Simulation summary

With r²SCAN, we obtain for YSc5Rh6 (Cmmm) a wavelength of the dip in R(λ) of 430 nm and a dip reflectivity R_dip of 28 %. Calculations on TaRhPt₄ (C2/m) with r²SCAN yield a wavelength of the dip in R(λ) of 400 nm and a dip reflectivity R_dip of 56 %. With r²SCAN, we obtain for Sr2InGa3 (Fmmm) a wavelength of the dip in R(λ) of 510 nm and a dip reflectivity R_dip of 33 %. With r²SCAN, we obtain for ScRhSi₂ (Pnma) a wavelength of the dip in R(λ) of 720 nm and a dip reflectivity R_dip of 47 %. With r²SCAN, we obtain for TbPdIn (P6̄2m) a wavelength of the dip in R(λ) of 410 nm and a dip reflectivity R_dip of 43 %. With r²SCAN, we obtain for CaPd₃Si₂ (Imma) a wavelength of the dip in R(λ) of 620 nm and a dip reflectivity R_dip of 39 %. With r²SCAN, we obtain for LaCdTl (P6₃/mmc) a wavelength of the dip in R(λ) of 420 nm and a dip reflectivity R_dip of 42 %. With r²SCAN, we obtain for Sr₂Ag₃In₄Ga (P4̄m2) a wavelength of the dip in R(λ) of 440 nm and a dip reflectivity R_dip of 51 %.